Computed values

Within rev-vdW-DF2//r2SCAN+rVV10, the reaction Si2H6(g) → SiH3* + SiH3* (dissociative adsorption) at two top atoms that surface each other across a trough (bare Si and bare Si) on Si(110) with H termination away from the reaction site (A = 1.25 nm² per surface cell) (remark: r2SCAN+rVV10 missed its lab check on barriers; a barrierless path may exist) is found to have an activation barrier (from the adsorbed state) of 0.34 eV, a transition-state energy (relative to the separated reactants) of 0.05 eV, a reverse barrier of 2.42 eV and an overall barrier (largest rise from any state to a later one) of 0.34 eV.
The reaction C4H11O2Si* + H* → C4H10 + H2O2Si* at a full inhibitor layer of butyltrihydroxysilane (bound by Si(nBu)(OH)3 + H* → SiC4H11O2* + H2O; 2.8 per nm²) on a-SiO2 slab with 4.1 surface OH per nm² (A = 1.45 nm² per cell) was studied in rev-vdW-DF2//r2SCAN+rVV10 (remark: r2SCAN+rVV10 missed its lab check on layers' densities and losses; a higher saddle may lie on the way; one patch of a glass that a learned potential made; the slab has a lower form), where its activation barrier equals 2.58 eV.
Within rev-vdW-DF2//r2SCAN+rVV10, the reaction O-H* + MoO2Br2 → O-MoO2Br* + HBr on TiN(111) with a full monolayer of O at the next-layer N lattice sites and 1/3 ML H bonded to O (A = 0.93 nm² per cell) (remark: r2SCAN+rVV10 missed its lab check on barriers; crowded by its periodic images; the adsorbed molecule is an ion; the path was followed in a higher electronic state) is found to have an activation barrier (from the adsorbed state) of 0.91 eV.
The reaction CH3* + H* → CH4(g) (recombinative desorption) at two neighbouring top atoms (Si-CH3 and Si-H) on otherwise H-capped (0001) surface of the 4H polytype of SiC (in-plane supercell area of 0.98 nm²) was studied in HSE06-D3(BJ)//r2SCAN+rVV10 (remark: r2SCAN+rVV10 missed its lab check on barriers; a spin crossing wasn't calculated), where its activation barrier equals 3.48 eV and its reverse barrier (from the adsorbed products) equals 0.11 eV.
The reaction SiH3CH3(g) → SiH2CH3* + H* (dissociative adsorption) at neighbouring atoms of two dimers in one row (bare Ge and bare Ge) on adsorbate-free Si(001)-(2×1) (A = 2.36 nm² per surface cell) was studied in RPBE//r2SCAN+rVV10 (remark: r2SCAN+rVV10 missed its lab check on barriers; a state with two lone dangling bonds may have a lower, spin-polarized form), where its activation barrier (from the adsorbed state) equals 0.67 eV, its transition-state energy (relative to the separated reactants) equals 0.73 eV, its reverse barrier equals 1.33 eV and its overall barrier (largest rise from any state to a later one) equals 0.73 eV.
The reaction N-Hf(C5H5)(NMe2)2* + N2H4 → N-Hf(C5H5)(NMe2)(NHNH2)* + HNMe2 (co-reactant's ligand exchange; following N-H* + HfCp(NMe2)3 → N-Hf(C5H5)(NMe2)2* + HNMe2; the grafted Hf is bonded to one NH of the surface) on NH2/NH-terminated β-Si3N4(0001) (6.0 NH2 nm⁻², 6.0 NH nm⁻²) (A = 1.50 nm² per surface cell) was studied in rev-vdW-DF2//r2SCAN+rVV10 (remark: r2SCAN+rVV10 missed its lab check on barriers), where its activation barrier (from the adsorbed state) equals 0.91 eV, its transition-state energy (relative to the separated reactants) equals 0.46 eV, its reverse barrier (from the adsorbed products) equals 0.43 eV and its overall barrier (largest rise from any state to a later one, desorption included) equals 0.91 eV.
Within ωB97M-V//r2SCAN+rVV10, the ligand transfer F* + Hhfac → hfac* + HF, which hands hfac to a top Al atom (originally bonded to 2 O and 2 F) on am-Al2O3 with 7.2 F per nm² of surface (surface area of 1.11 nm² per cell) (remark: r2SCAN+rVV10 missed its lab check on barriers; a lower path may exist; one patch of a glass that a learned potential made; the barrier may be largely the molecule's release from another site; the surface is metastable, as it has a lower form) is found to have an activation barrier (from the adsorbed state) of 1.23 eV, a transition-state energy (relative to the separated reactants) of -0.16 eV and a reverse barrier (from the adsorbed products) of 0.46 eV.
Within r2SCAN+rVV10, the reaction Ru(dmbd)(CO)3 → Ru(dmbd)(CO)2* + CO* (dissociative adsorption; dmbd = 2,3-dimethylbutadiene) on unpassivated W(110) surface (A = 1.13 nm² per surface cell) (remark: this method missed its lab check on barriers) is found to have an activation barrier (from the adsorbed state) of 0.68 eV, a transition-state energy (relative to the separated reactants) of -4.99 eV and a reverse barrier of 0.37 eV.
Within rev-vdW-DF2//r2SCAN+rVV10, the reaction O-HfI3* + H2O → O-HfI2(OH)* + HI (co-reactant's ligand exchange; following O-H* + HfI4 → O-HfI3* + HI; the grafted Hf is bonded to two O and one OH of the surface) on hydroxylated monoclinic HfO2(-111) with 2.3 terminal and 2.3 bridging OH/nm² (A = 1.31 nm² per surface cell) (remark: r2SCAN+rVV10 missed its lab check on barriers; the barrier may be largely the molecule's release from another site) is found to have an activation barrier (from the adsorbed state) of 1.30 eV, a transition-state energy (relative to the separated reactants) of -0.26 eV, a reverse barrier (from an intermediate) of 0.27 eV and an overall barrier (largest rise from any state to a later one, desorption included) of 1.69 eV.
The reaction C4H10O3P* + H2O → BuPO3H2 + OH* at a full inhibitor layer of butylphosphonic acid (bound by BuPO3H2 + OH* → PC4H10O3* + H2O; 3.4 per nm²) on a-TiO2 slab with 4.1 surface OH per nm² (A = 1.46 nm² per cell) was studied in optB88-vdW//r2SCAN+rVV10 (remark: r2SCAN+rVV10 missed its lab check on layers' densities and losses; an unconfirmed saddle; one patch of a glass that a learned potential made; the products lie above the transition state; the saddle covers only an earlier part of the step; the saddle covers only part of the step; the top comes before the co-reactant splits), where its activation barrier (from the adsorbed state) equals 0.77 eV and its transition-state energy (relative to the separated reactants) equals 0.07 eV.
The reaction Si-Si + H2O → Si-OH + H-Si of one molecule with one Si-Si bond in a-Si:H with 10 at.% H (H12Si108 model) (avg. over 3 typical bond sites) was studied in PBE0-D3(BJ) on r2SCAN+rVV10 geometries (remark: barely checked against measurements; a learned potential made the glass; probably about 0.2 eV too low, to judge by coupled cluster on molecules; many such bonds gave no path; at some sites a higher saddle may lie on the way), where its activation barrier (from the molecule's lowest state beside the bond) equals 1.13 eV.
The reaction MoOF4 → MoOF3* + F* on clean (0001) facet of Ru (A = 1.01 nm² per cell) was studied in RPBE//r2SCAN+rVV10 (remark: r2SCAN+rVV10 missed its lab check on barriers; a higher saddle may lie on the way; the adsorbed molecule has a nearly broken bond), where its activation barrier (from the adsorbed state) equals 0.16 eV.